First-principles data

HfZrTiSiO₈ (space group No. 82) | PBEsol | low-frequency dielectric constant 21